BaFeO3 in R3m by two-component LDA → lifetime of delocalized positrons in the perfect lattice 143 ps